First-principles data

single Pt adatom at a square-microfacet (A-type) step on the Zr(0001) surface by transition-state theory on PBEsol (remark: the same calculation in r2SCAN+rVV10 missed its lab check on barriers) -> rate constant k(25 °C) per path for descent of the step by hopping 8.9e-11 s⁻¹, rate constant k(100 °C) per path for descent of the step by hopping 2.8e-06 s⁻¹, rate constant k(250 °C) per path for descent of the step by hopping 0.37 s⁻¹, rate constant k(400 °C) per path for descent of the step by hopping 250 s⁻¹
Zr monomer at a close-packed step on Pt(100) by transition-state theory on PBEsol with r2SCAN+rVV10's prefactor (remark: the same calculation in r2SCAN+rVV10 missed its lab check on barriers; the adatom is metastable, as it's lower once it enters or rearranges the surface) -> rate constant k(25 °C) per path for descent of the step by hopping 3.2e-18 s⁻¹, rate constant k(100 °C) per path for descent of the step by hopping 3.3e-12 s⁻¹, rate constant k(250 °C) per path for descent of the step by hopping 2.4e-05 s⁻¹, rate constant k(400 °C) per path for descent of the step by hopping 0.15 s⁻¹
a single Pd adatom at a close-packed step of Ag(100) by transition-state theory on RPBE with r2SCAN+rVV10's prefactor (remark: the same calculation in r2SCAN+rVV10 missed its lab check on barriers) -> rate constant k(25 °C) per path for descent of the step by hopping 0.0030 s⁻¹, rate constant k(100 °C) per path for descent of the step by hopping 3.1 s⁻¹, rate constant k(250 °C) per path for descent of the step by hopping 8600 s⁻¹, rate constant k(400 °C) per path for descent of the step by hopping 700000 s⁻¹
one adsorbed rhodium atom at a step with a triangular microfacet (B type) on the (111) surface of iridium by transition-state theory on RPBE with r2SCAN+rVV10's prefactor (remark: the same calculation in r2SCAN+rVV10 missed its lab check on barriers) -> rate constant k(25 °C) per path for descent of the step by hopping 230000 s⁻¹, rate constant k(100 °C) per path for descent of the step by hopping 5.6e+06 s⁻¹, rate constant k(250 °C) per path for descent of the step by hopping 2.2e+08 s⁻¹, rate constant k(400 °C) per path for descent of the step by hopping 1.6e+09 s⁻¹